Calculated properties

formula, symmetry, method, result
Li2AcPuO6, R-3, r2SCAN shifted to the HSE06 gap, ordinary-ray index of refraction at a wavelength of 589 nm 2.22; c-axis refractive index at 589 nm 2.23
Tl4Mn3InF12, "Im-3m, No. 229", r2SCAN+U, EFG tensor eigenvalue V_zz for Tl -4.19 ×10²¹ V/m²; Tl-site field-gradient asymmetry parameter 0.00; EFG tensor eigenvalue V_zz for Mn -1.76 ×10²¹ V/m²; Mn-site field-gradient asymmetry parameter 0.00; size of the Mn NMR quadrupolar coupling C_Q 14.0 MHz; highest ν_NQR(Mn) 4.21 MHz
C16H18N2O9, "P1, No. 1", r2SCAN+rVV10, ΔH_f -0.5 eV per atom
NiPt2, "C2/m, No. 12", DFT (r2SCAN), N_3d(E_F) of Ni in states/(eV·Ni atom) 0.62; N_5d(E_F) of Pt in states/(eV·Pt atom) 0.70
CsNaSbCl6, "P312, No. 149", hybrid DFT (HSE06), "theoretical smallest direct band-gap energy E_g,dir 1.01 eV; theoretical band gap with SOC 0.96 eV"
Sr8As5Te, "I-4, No. 82", r2SCAN+rVV10, average Bader charge of Sr 1.39 e; average Bader charge of As -1.92 e; average Bader charge of Te -1.49 e
Ba3Zn2In2Ge4, "P-3m1, No. 164", DFT (r2SCAN), DOS at the Fermi level 0.077 per eV per atom
HgCdTe2, "I-42d, No. 122", r2SCAN+rVV10 shifted to the HSE06 gap, theoretical E_onset − E_g 0.04 eV; photon energy hν at the 10 per micron onset of direct absorption 2.08 eV; absorption coefficient at 589 nm from direct transitions 10 per μm; maximum theoretical PV efficiency for a 0.5-micrometer-thick absorber (direct absorption only) 23.8 %
Tl6IBr3F2, "C2/m, No. 12", r2SCAN+rVV10, V/N 29 Å³/atom
Y3Ni2Ir7, "R-3m, No. 166", DFT (r2SCAN), N(E_F) with SOC 0.86 per eV per atom; cohesive energy with SOC 6.19 eV per atom
rock-salt ScSe, -, DFT (r2SCAN), average interband dielectric loss factor ε″ over the 800–2500 nm band 2.6
La2PtCu3Sn4, "P-4m2, No. 115", DFT (r2SCAN), width of the hyperbolic frequency range 0.00 eV; average interband dielectric loss factor ε″ over the 800–2500 nm band 30
SnSi2Te6, C2/c, r2SCAN+rVV10, m_e* 0.33 m_e
Ca3Ag3SbAs2, "P-62m, No. 189", hybrid DFT (HSE06), theoretical band gap 0.0 eV
KU(PO4)2, "R-3, No. 148", r2SCAN+U, mean atoms-in-molecules (AIM) basin volume for K 22.4 Å^3; mean atoms-in-molecules (AIM) basin volume for U 15.4 Å^3; mean atoms-in-molecules (AIM) basin volume for P 3.0 Å^3; mean atoms-in-molecules (AIM) basin volume for O 17.4 Å^3
FrLa2AgS4, "Cmcm, No. 63", r2SCAN+rVV10, VB1–VB2 splitting 0.00 eV